Calculated properties

[r2SCAN+rVV10//rev-vdW-DF2] surface reaction CH₃C(CH₂)NCCHN* → CH₂C(CH₂)NCCHN* + H* on the Ni-terminated δ-Ni₂Si(100) surface (axes b < a < c) (remark: the same calculation in rev-vdW-DF2 missed its lab check): activation barrier relative to the adsorbed reactant = 0.69 eV
[RPBE//rev-vdW-DF2] surface reaction SiCl₃N(CH₃)₂* → SiCl₂N(CH₃)₂* + Cl* on the Si-terminated MnP-type RhSi(011) surface (axes b < a < c) (remark: the reactant is unbound in this method, so this means little): activation barrier relative to the adsorbed reactant = 0.64 eV
[RPBE//rev-vdW-DF2] surface reaction CHNH* → CNH* + H* on the Si-terminated IrSi(011) surface (axes b < a < c): activation barrier relative to the adsorbed reactant = 1.20 eV
[r2SCAN+rVV10//rev-vdW-DF2] the reaction Ti(N(CH3)2)2(Cp)* → Ti(N(CH3)2)(Cp)* + N(CH3)2* on Si-terminated C54-TiSi2(111) (remark: the same calculation in rev-vdW-DF2 missed its lab check): activation barrier relative to the adsorbed reactant = 0.37 eV
[optB88-vdW//rev-vdW-DF2] reaction ring-C6* → chain-C6* on Si-terminated PtSi(011) (axes b < a < c), chain-C6: a chain of bare carbon atoms, ring-C6: a ring of bare carbon atoms (remark: the same calculation in rev-vdW-DF2 missed its lab check; the surface itself rearranges): activation barrier relative to the adsorbed reactant = 0.32 eV
[r2SCAN+rVV10//rev-vdW-DF2] surface reaction chain-C6(ads) → CCCC(ads) + C2(ads) on Rh(111), chain-C6: a chain of bare carbon atoms (remark: the same calculation in rev-vdW-DF2 missed its lab check; the slab's lower magnetic state isn't used): activation barrier relative to the adsorbed reactant = 1.66 eV
[rev-vdW-DF2] AlBr(a) → Al(a) + Br(a) dissociation step on the Mo(110) facet (remark: this method missed its lab check; an earlier saddle may be higher; the saddle is mainly another motion than the bond's breaking): activation barrier relative to the adsorbed reactant = 0.02 eV, apparent activation energy relative to the gas-phase reactant = -2.71 eV
[rev-vdW-DF2] reaction Ru(Me-amd)2(CO)* → Ru(Me-amd)(CO)* + Me-amd* on Ru(10-15), Me-amd: N,N'-dimethylacetamidinate (remark: this method missed its lab check; the barrier may be too low, as DFT didn't follow the whole path): activation barrier relative to the adsorbed reactant = 0.02 eV
[optB88-vdW//rev-vdW-DF2] Al(CH₃)Cl₂* → Al(CH₃)Cl* + Cl* on the Al-terminated Al₃Ta(110) surface (remark: the same calculation in rev-vdW-DF2 missed its lab check): activation barrier relative to the adsorbed reactant = 0.50 eV, apparent activation energy relative to the gas-phase reactant = -1.49 eV
[r2SCAN+rVV10//rev-vdW-DF2] splitting of SiH₂CH₂CHCH₂* into CH₂CHCH₂* and SiH₂* on the CoSi₂(111) surface with silicon as the outermost layer (remark: the same calculation in rev-vdW-DF2 missed its lab check): activation barrier relative to the adsorbed reactant = 0.55 eV
[optB88-vdW//rev-vdW-DF2] loss of one CH₃C(CH₂)C(CH₂)CH₂ ligand from Ru(CH₃C(CH₂)C(CH₂)CH₂)(CO)₃* to form Ru(CO)₃* and CH₃C(CH₂)C(CH₂)CH₂* on aluminum-terminated RuAl(100) (remark: the same calculation in rev-vdW-DF2 missed its lab check): activation barrier relative to the adsorbed reactant = 0.01 eV
[optB88-vdW//rev-vdW-DF2] splitting of CH₃NH₂* into CH₃* and NH₂* on the Mo₃Si(110) surface with silicon as the outermost layer (remark: the same calculation in rev-vdW-DF2 missed its lab check): activation barrier relative to the adsorbed reactant = 2.12 eV, apparent activation energy relative to the gas-phase reactant = 0.82 eV
[rev-vdW-DF2] the reaction SiHCl* → SiCl* + H* on Si-terminated Mo5Si3(110) (remark: this method missed its lab check): activation barrier relative to the adsorbed reactant = 0.56 eV
[rev-vdW-DF2] reaction Al(EtCp)Cl* → Al(EtCp)* + Cl* on Al/Co-terminated CoAl(110) (remark: this method missed its lab check; the barrier may be too low, as DFT didn't follow the whole path): activation barrier relative to the adsorbed reactant = 0.87 eV
[r2SCAN+rVV10//rev-vdW-DF2] MoF₄(ads) → MoF₃(ads) + F(ads) on hexagonal MoSi₂(101̄1) (Si termination) (remark: the same calculation in rev-vdW-DF2 missed its lab check; the surface itself rearranges): activation barrier relative to the adsorbed reactant = 0.39 eV
[r2SCAN+rVV10//rev-vdW-DF2] HCN* dissociation to CH* and N* on NiSi(010) with mixed Ni/Si termination (indexed with b < a < c) (remark: the same calculation in rev-vdW-DF2 missed its lab check): activation barrier relative to the adsorbed reactant = 1.21 eV, apparent activation energy relative to the gas-phase reactant = -0.85 eV
[optB88-vdW//rev-vdW-DF2] Co(CH₂CCH₂)(CO)₃* fragmentation step giving Co(CO)₃* + CH₂CCH₂* on an Co(0001) slab (remark: the same calculation in rev-vdW-DF2 missed its lab check): activation barrier relative to the adsorbed reactant = 0.40 eV
[r2SCAN+rVV10//rev-vdW-DF2] the reaction CH3NC(CH3)NCH2* → CH3NC(CH3)NCH* + H* on Ir(111) (remark: the same calculation in rev-vdW-DF2 missed its lab check): activation barrier relative to the adsorbed reactant = 0.76 eV, apparent activation energy relative to the gas-phase reactant = -3.01 eV
[rev-vdW-DF2] reaction AlH2(iPr-amd)* → AlH(iPr-amd)* + H* on Al/Ni-terminated NiAl(110), iPr-amd: N,N'-diisopropylacetamidinate (remark: this method missed its lab check): activation barrier relative to the adsorbed reactant = 0.05 eV, apparent activation energy relative to the gas-phase reactant = -2.24 eV
[r2SCAN+rVV10//rev-vdW-DF2] the reaction SiBr3I* → SiBr3* + I* on Si-terminated NbSi2(10-12) (remark: the same calculation in rev-vdW-DF2 missed its lab check): activation barrier relative to the adsorbed reactant = 0.24 eV, apparent activation energy relative to the gas-phase reactant = -0.42 eV
[r2SCAN+rVV10//rev-vdW-DF2] Mo(NH)(CO)₃* dissociation to Mo(CO)₃* + NH* on β-Mo₂N(001) (Mo/N termination) (remark: the same calculation in rev-vdW-DF2 missed its lab check): activation barrier relative to the adsorbed reactant = 0.69 eV
[RPBE//rev-vdW-DF2] the reaction TaNCl4* → TaCl4* + N* on N-terminated ε-TaN(10-11) (remark: the barrier may be far too high, as the path may not begin at the reactant's lowest pose; only an estimate, as no saddle converged): activation barrier relative to the adsorbed reactant = 0.91 eV
[r2SCAN+rVV10//rev-vdW-DF2] dissociation of adsorbed SiClI into adsorbed SiCl and I on the Co/Si-terminated CoSi(100) surface (remark: the same calculation in rev-vdW-DF2 missed its lab check; the slab's lower magnetic state isn't used): activation barrier relative to the adsorbed reactant = 0.33 eV
[optB88-vdW//rev-vdW-DF2] the reaction cyclo[CH2CHCHCHCHCHCHCH]* → cyclo[CCHCH2CHCHCHCHCH]* + H* on Cu(111) (remark: the same calculation in rev-vdW-DF2 missed its lab check): activation barrier relative to the adsorbed reactant = 1.59 eV
[r2SCAN+rVV10//rev-vdW-DF2] reaction (Cp)* → cyclo[CCHCHCHCH]* + H* on Al-terminated γ-TiAl(110) (remark: the same calculation in rev-vdW-DF2 missed its lab check; the slab's lower magnetic state isn't used): activation barrier relative to the adsorbed reactant = 1.05 eV
[r2SCAN+rVV10//rev-vdW-DF2] surface reaction CH₃C(ads) → CH₃(ads) + C(ads) on Ru/Si-terminated, CsCl-structured RuSi(110) (remark: the same calculation in rev-vdW-DF2 missed its lab check): activation barrier relative to the adsorbed reactant = 1.81 eV
[optB88-vdW//rev-vdW-DF2] CH₃C(CH₃)NCHC* → CH₃C(CH₂)NCHC* + H* on the Si-terminated NiSi₂(111) surface (remark: the same calculation in rev-vdW-DF2 missed its lab check): activation barrier relative to the adsorbed reactant = 0.58 eV
[optB88-vdW//rev-vdW-DF2] reaction NH* → H* + N* on Sc/Si-terminated ScSi(010) (axes c < a < b) (remark: the same calculation in rev-vdW-DF2 missed its lab check; the program warned about an electronic state): activation barrier relative to the adsorbed reactant = 1.29 eV
[optB88-vdW//rev-vdW-DF2] WO₂Cl(a) → WOCl(a) + O(a) on the Si-terminated (112) face of the tetragonal polymorph of WSi₂ (remark: the same calculation in rev-vdW-DF2 missed its lab check; the saddle has no imaginary mode on a rigid slab): activation barrier relative to the adsorbed reactant = 1.10 eV
[RPBE//rev-vdW-DF2] the reaction SiF(CH3)2* → SiFCH3* + CH3* on W(110): activation barrier relative to the adsorbed reactant = 0.63 eV
[r2SCAN+rVV10//rev-vdW-DF2] splitting of SiHN(CH₃)₂* into N(CH₃)₂* and SiH* on the TaSi₂(101̄2) surface with silicon as the outermost layer (remark: the same calculation in rev-vdW-DF2 missed its lab check): activation barrier relative to the adsorbed reactant = 0.33 eV
[rev-vdW-DF2] dissociation of adsorbed HCN into adsorbed CN and H on the N/Ti-terminated TiN(100) surface (remark: this method missed its lab check): activation barrier relative to the adsorbed reactant = 0.79 eV, apparent activation energy relative to the gas-phase reactant = 0.14 eV